Calculated properties

According to harmonic transition-state theory on optB88-vdW//rev-vdW-DF2, the elementary step *C2H5 → *C2H4 + *H on the Si/Ti-terminated (131) facet of TiSi2 (C54 structure, a < b < c) (remark: the same calculation in rev-vdW-DF2 missed its lab check on barriers) has a base-10 logarithm of the forward reaction rate constant in s⁻¹ at 200 °C of 8.0, a base-10 logarithm of the forward reaction rate constant in s⁻¹ at 300 °C of 8.9, a base-10 logarithm of the forward reaction rate constant in s⁻¹ at 400 °C of 9.7 and a log10 of the backward rate constant in site⁻¹ s⁻¹ at 300 °C and unit coverages of 10.0.
At the HSE06 level, an O vacancy near the interface of amorphous Al2O3 on bixbyite In2O3(001) (at a depth of 4.8 Å inside the bixbyite In2O3, measured from interface 2, with 4 In nearest neighbours) (remark: one site in one model; shallow levels aren't counted) shows a stable charge state with the Fermi level at the valence band maximum of bixbyite In2O3 of 2 e and a most stable charge state for EF at the bixbyite In2O3 CBM of 0.00 e.
At the r2SCAN+rVV10 level, a short-circuited MIM structure (insulator: wurtzite AlN(0001), electrodes: IrAl(110)) (8 cation planes thick, CsCl-type IrAl strained to fit the film, abrupt single-domain model, polarized from bottom to top, with one N vacancy in the outermost layer at the top interface, one per 83 Å², neutral cell, planes counted from the interface that the polarization points away from) (remark: not checked against measurements; the electrode is strained by up to 5.8%) shows a g(EF) for cation layer 7 of 0.0026 per eV per cation and a g(EF) for cation layer 8 of 0.010 per eV per cation.
At the r2SCAN level, B_Ga substitutional defect at a 90° Shockley partial with As core in GaAs in F-43m (Burgers vector 1/6⟨112⟩, line along ⟨110⟩, glide plane (111), core structure: glide set, with the double-period reconstruction, one defect per 16.0 Å of line) (remark: this method missed its lab check in Si) shows a dislocation binding energy of the defect with charge 0, positive if attractive of 0.41 eV.
At the PW6B95-D3(BJ)//ωB97X-D3(BJ) level, the gas-phase formation of Al(NH2)3 and C2H6 from Al(C2H5)(NH2)2 and NH3 by protonolysis (remark: the same calculation in ωB97M-V missed its lab check on activation energies) shows a 298 K activation enthalpy for the singlet channel measured from the separated-reactant asymptote of 42.6 kJ mol⁻¹.
At the harmonic transition-state theory on RPBE//rev-vdW-DF2 level, the reaction Co(iPr-amd)2* + H* → Co(iPr-amd)* + HiPr-amd* on Co(0001) (HiPr-amd: N,N'-diisopropylacetamidine, iPr-amd: N,N'-diisopropylacetamidinate) (remark: a lower minimum lies just before the saddle; DFT didn't follow the whole path) shows a log10(kf/s⁻¹) at 200 °C, per site at unit coverages of 6.7, a log10(kf/s⁻¹) at 300 °C, per site at unit coverages of 8.0 and a log10(kf/s⁻¹) at 400 °C, per site at unit coverages of 9.0.
According to r2SCAN + spin-orbit coupling + Boltzmann transport, AlNi2Lu2 in Immm (remark: the same calculation in r2SCAN missed its lab check) has an electrical resistivity due to phonon scattering at 673 K, current along a of 26.7 μΩ cm, an electron-phonon resistivity at 673 K along [010] of 113 μΩ cm, a phonon-limited electrical resistivity along c at 673 K of 57.0 μΩ cm and an orientationally averaged phonon-limited resistivity at 673 K of 46.9 μΩ cm.
At the r2SCAN level, an O atom (bonded to 1 In, 1 Ga and 2 Zn at 1.89 to 2.15 Å) in amorphous In-Ga-Zn oxide (In:Ga:Zn = 2:3:1) (defect-free, quenched sample 8) (remark: such values missed their lab check; a learned potential made the glass) shows a C_Q(¹⁷O) of -2.57 MHz and a ηQ of 0.64.
According to harmonic transition-state theory on rev-vdW-DF2, Mo(NH2)(HI)I3* → Mo(NH2)I3* + HI* on the Mo/N-terminated β-Mo2N(001) surface (remark: this method missed its lab check on barriers; the program warned about an electronic state; close to its periodic image, so may depend on the cell's size; only an estimate, as no saddle converged) has a log10 of the backward rate constant in site⁻¹ s⁻¹ at 300 °C and unit coverages of 6.2.
At the r2SCAN+rVV10 on rev-vdW-DF2 geometries level, an ordered monolayer of the alcohol C8H18O (R-OH → RO* + ½ H2, R = octyl) on bare Pt(111) surface (coverage 5 molecules nm⁻², 1 per surface cell) (remark: this kind of calculation missed its lab check; such changes were mostly too negative) shows a ΔΦ of -1.22 eV.
According to r2SCAN, the N_O–Ta_Zr center in m-ZrO2 (O site (4 × Zr, 2.15–2.27 Å), q = 0) has a q_Bader(O) at 2.2 Å from the defect centre (mean of 2 atoms, lower-valued of 2 distinct sets there) of -1.33 e, a Bader charge on a single O atom at 2.2 Å from the defect centre, the higher of 2 distinct values there of -1.27 e, a Bader atomic charge at a single O site (distance to defect centre: 2.6 Å) of -1.27 e, a Zr Bader charge averaged over 2 atoms located 2.7 Å from the center of the defect of 2.62 e, a Bader atomic charge at a single O site (distance to defect centre: 2.7 Å) of -1.33 e and a Bader atomic charge at a single Zr site (distance to defect centre: 3.1 Å) of 2.64 e.
At the B3LYP-D4/C-PCM level, the first transition state for breaking the Si-N bond between Si(NH2)3 and NHSi(OH)3 (SiN cluster model) by HF together with H3O⁺ in aqueous solution (3 further explicit waters, etchant at 1 mol/L, its parts already together, associative path; at this point: Si-F forms) shows a magnitude of the imaginary wavenumber of 120 cm^-1.
According to HSE06, the Be_Ga–Va_Ga center in hexagonal GaN (charge -2, spin 1, about C1 symmetry, nucleus: Ga with 4 N at 1.93 to 1.97 Å, 1.93 Å from the atom with the most spin) (remark: the isotropic part lacks core polarization) has an isotropic hyperfine parameter a(⁶⁹Ga) of -58.3 MHz and a Ga-69 dipolar hyperfine constant A_dip (A∥ = A_iso + 2A_dip) of 2.08 MHz.
At the r2SCAN + transition-state theory level, H_i in a-InGaZnO4 (average over samples) (remark: a learned potential made the glass; the activation energy is too high, to judge by measurements) shows a log10(D [cm²/s]) (q = +1, T = 100 °C) of -17.6, a log10(D [cm²/s]) (q = +1, T = 200 °C) of -14.2 and a log10(D [cm²/s]) (q = +1, T = 300 °C) of -12.0.
At the G0W0@ωB97X-D3(BJ)//ωB97X-D3(BJ) level, gaseous CoF(CO) (name: carbonylfluorocobalt) (remark: not checked against measurements) shows a binding energy of occupied level 13, counted from the highest, with levels of like energy grouped of 20.1 eV, a binding energy of occupied level 14, counted from the highest, with levels of like energy grouped of 33.6 eV and a binding energy of occupied level 15, counted from the highest, with levels of like energy grouped of 35.9 eV.
At the r2SCAN+rVV10 level, polar orthorhombic (Pca21) ZrO2 with Ge on 3.12% of the cation sites and Ti on 3.12% of the cation sites (stress-free, one quasi-random Zr30GeTiO64 cell) shows a mean bond length around Ti of 1.989 Å.